hydroxylated monoclinic HfO₂(1̄11) with terminal and bridging OH densities of 2.3 and 2.3 nm⁻² respectively, band of the S-C stretch of CH2 bonded to C and S (one mode per cell) at the reacting site after the step OH* + EtSH → SEt* + H2O, cell area 1.3 nm² by rev-vdW-DF2 (remark: not checked against measurements; the product may have lower forms) -> IR intensity per cell with the field normal to the surface 0.0 km/mol
cubic diamond (carbon), In_C, charge 0, spin 1/2, about C3v symmetry, nucleus: In with 12 C at 1.89 to 2.61 Å, part of the defect, 1.95 Å from the atom with the most spin by r²SCAN on HSE06 geometries (remark: the isotropic part lacks core polarization) -> Fermi contact hyperfine parameter a of ¹¹⁵In -321 MHz, axial hyperfine parameter b for indium-115 (with A∥ = a + 2b) 137 MHz
zircon-type ZrSiO₄, Niᵢ by DD-RSH-CAM (remark: a lower state may be missing; this method missed its lab check) -> q_max (stable charge states) 3 e, lowest charge state that is stable -2 e
hydroxylated α-cristobalite SiO₂(101) (single silanols, 4.9 OH/nm²), band of the twist of CH2 bonded to C and N (2 modes per cell) at the reacting site after the step O-H* + SiMe3(NEt2) → O-SiMe2(NEt2)* + CH4, cell area 1.6 nm² by DFT (PBEsol) (remark: not checked against measurements; the product may have lower forms) -> IR intensity per cell with the field normal to the surface 32 km/mol
zinc-blende indium phosphide, P_In–Si_In pair, most stable geometry for each charge state by DFT (r2SCAN) (remark: the pair may not be bound) -> relaxation volume in charge state +3 with the Fermi level at the valence band maximum -24.2 Å^3, V_rel (q = +3, EF = CBM) 16.8 Å^3, min. slope of formation energy vs. (001) biaxial tensile strain across orientational variants of the defect, q = +3, EF = VBM 85 meV/%, largest (most positive) strain derivative of the formation energy among defect orientations, (001) biaxial tension, charge state +3, Fermi level at the valence band maximum 111 meV/%, strain derivative of the defect formation energy for uniaxial stress along [110] (tensile strain positive), charge state +3, EF at the VBM, minimum over defect orientations 42 meV/%, max. dE_f/dε over orientations (uniaxial stress ∥ [110], tensile ε > 0, q = +3, EF = E_VBM) 58 meV/%
Zn₀.₆₇Mg₀.₃₃O (wurtzite), In content 4.17% of cation sites, compensating cation vacancies 2.08% of cation sites, cell and ions relaxed to zero stress, single Zn₂₉Mg₁₆In₂O₄₈ SQS cell by DFT (r2SCAN) (remark: not checked against measurements) -> cell length a 3.279 Å, lattice parameter c 5.117 Å
amorphous indium zinc oxide with an atomic In:Zn ratio of 1:3, O atom (bonded to 4 Zn; 3.22 Å from the defect) at an O vacancy holding one H (charge -1; as H on metal; the missing O was bonded to 2 In and 2 Zn; nearest metals Zn at 2.1 Å, In at 2.2 Å, In at 2.3 Å, Zn at 2.8 Å and Zn at 3.0 Å) by HSE06 on r²SCAN geometries (remark: such values missed their lab check; a learned potential made the glass; it may ionize in a larger cell; metals trap two of the electrons, and in HSE06 such forms are almost never as stable as charge +1) -> ¹⁷O QCC (C_Q) -1.42 MHz
CdTe (cadmium telluride) (F4̄3m), under [221] uniaxial tensile stress by DFT (r2SCAN) -> volume change at 1% tensile strain 0.4 %, volume change at 2.5% tensile strain 0.9 %, volume change at 5% tensile strain 1.7 %, volume change at 7.5% tensile strain 2.5 %, volume change at 10% tensile strain 3.1 %, volume change at 12.5% tensile strain 3.5 %